DFT results

| Formula | Symmetry | System | Theory | Remark | Result |
|---|---|---|---|---|---|
| HfZrNiCo | F-43m, cubic | using the HfZrRuCo cell parameters | r2SCAN | - | magnetization M 0.05 μB/atom |
| Na2NiH4 | I4/mmm, tetragonal | - | HSE06 | - | mean atomic volume 9.7 Å³/atom |
| FeAl | Pm-3m | +0.8% biaxial strain in the (111) plane | r2SCAN+SOC | doubtful: the run may have ended in a false, metastable or unconverged electronic or spin state | magnetization M 0.86 μB/atom |
| cadmium metaborate (CdB2O4) | I4/m, tetragonal | -3.6% strain along [001], no Poisson relaxation | evGW@r2SCAN | - | theoretical band gap 5.57 eV |